Computed values

Calculations on zb-Al0.67Sc0.33N with 4.17% P on the anion sublattice (unstressed, disorder represented by a single Al32Sc16P2N46 quasirandom cell) with GGA-PBEsol (remark: the same calculation in HSE06 missed its lab check) yield a computed band-gap energy (counting any defect levels) of 2.11 eV.
Calculations on polar orthorhombic (Pca21) Hf0.5Zr0.5O2 with Ba on 3.12% of the cation sites and compensating vacancies on 1.56% of the O sites (-2% biaxially strained (111) film, disorder represented by a single Zr16Hf15BaO63 SQS, concerted polarization flip, polar and spacer layers exchanging roles) with HSE06 on r²SCAN+rVV10 geometries yield a computed band-gap energy (at the transition state) of 5.41 eV.
With r²SCAN, we obtain for AlN:Si,C (rock salt, Si cation fraction 8.33%, C anion fraction 8.33%) (unstressed, disorder represented by a single Al44Si4C4N44 quasirandom cell) (remark: the same calculation in HSE06 missed its lab check) a computed band-gap energy (counting any defect levels) of 3.86 eV.
Calculations on zinc blende AlN with Li on 4.17% of the cation sites and Hf on 8.33% of the cation sites (stress-free, one quasi-random Al42Hf4Li2N48 cell) with HSE06 on r²SCAN+rVV10 geometries (remark: this method missed its lab check) yield a computed band-gap energy (counting any defect levels) of 2.63 eV.
With HSE06 on r²SCAN+rVV10 geometries, we obtain for the wurtzite polymorph of ZnO with Se substituting for 4.17 of every 100 anions (σ = 0, Zn48O46Se2 cell, uniform +P → layered hexagonal → −P switching) a computed band-gap energy (at the transition state) of 2.17 eV.
With HSE06 on r²SCAN+rVV10 geometries, we obtain for perovskite BaZrO3:In,Nb (1 In_Zr + 1 Nb_Zr per 8 f.u.) (most stable of the configurations tested, unstressed P-1 structure) (remark: not checked against measurements; its symmetry isn't settled) a computed band-gap energy of 3.97 eV.
Calculations on Sc/V co-doped tetragonal HfO2 (P42/nmc) with 9.38% Sc and 9.38% V on the cation sites (unstressed, disorder represented by a single Hf26Sc3V3O64 quasirandom cell) with GGA-PBEsol (remark: not checked against measurements; the tetragonal cell is distorted, and is tetragonal only on average) yield a computed band-gap energy (counting any defect levels) of 2.12 eV.
With HSE06 on r²SCAN+rVV10 geometries, we obtain for GaN (wurtzite), Zn content 16.7% and Zr content 16.7% of cation sites ((0001) film biaxially strained by -2%, one Ga32Zn8Zr8N48 SQS, P reversal in 48 f.u., lowest path found, path unconstrained) a computed band-gap energy (at the transition state) of 2.67 eV.
Calculations on polar orthorhombic (Pca21) HfO2 with Gd on 12.5% of the cation sites and compensating vacancies on 3.12% of the O sites ((001) film biaxially strained by 0%, one Hf28Gd4O62 SQS, P reversal in 32 f.u., lowest path found, path unconstrained) with HSE06 on r²SCAN+rVV10 geometries (remark: the saddle is unconfirmed; 4f levels left out) yield a computed band-gap energy (at the transition state) of 5.57 eV.
With HSE06 on r²SCAN+rVV10 geometries, we obtain for polar orthorhombic (Pca21) Hf0.75Zr0.25O2 with Ba on 3.12% of the cation sites and compensating vacancies on 1.56% of the O sites (zero external stress, single Hf23Zr8BaO63 SQS cell, concerted ferroelectric switching by O migration across the cation layers via Pbcm) a computed band-gap energy (at the transition state) of 5.14 eV.
With HSE06 on r²SCAN+rVV10 geometries, we obtain for antipolar orthorhombic (Pbca) ZrO2 with N on 1.56% of the anion sites and F on 1.56% of the anion sites (stress-free, Zr32O62NF cell) (remark: not checked against measurements) a computed band-gap energy (counting any defect levels) of 4.92 eV.
Calculations on layered hexagonal phase of Al0.75Sc0.25N containing magnesium at 4.17% and silicon at 4.17% of the cation sites, constrained to stay flat (unstressed, disorder represented by a single Al32Sc12Si2Mg2N48 quasirandom cell) with GGA-PBEsol (remark: the same calculation in HSE06 missed its lab check) yield a computed band-gap energy (counting any defect levels) of 1.90 eV.
With HSE06 on r²SCAN+rVV10 geometries, we obtain for monoclinic Hf0.25Zr0.75O2, space group P21/c, doped with calcium (3.12% of cation sites) and containing 1.56% compensating oxygen vacancies (unstressed, disorder represented by a single Zr24Hf7CaO63 quasirandom cell) (remark: not checked against measurements) a computed band-gap energy (counting any defect levels) of 5.18 eV.
With LDA, we obtain for a bilayer of H-MoSTe (S-Mo-Te from the bottom) in AbA CbC stacking (sites lettered from the bottom, anions in capitals) (remark: not checked against measurements; rough, as the gap is nearly or fully closed) a computed band-gap energy of 0.13 eV.
With DD-PBE0 on r²SCAN+rVV10 geometries, we obtain for a (111) CaTiO3/CaZrO3 perovskite SL (P21/c phase, 3/1 cation-layer periodicity, no external stress) (remark: not checked against measurements) a computed band-gap energy of 4.22 eV.
With HSE06 on r²SCAN+rVV10 geometries, we obtain for layered hexagonal phase of ZnO containing lithium at 16.7% and yttrium at 16.7% of the cation sites, constrained to stay flat (unstressed, disorder represented by a single Zn32Li8Y8O48 quasirandom cell) (remark: this method missed its lab check) a computed band-gap energy (counting any defect levels) of 2.91 eV.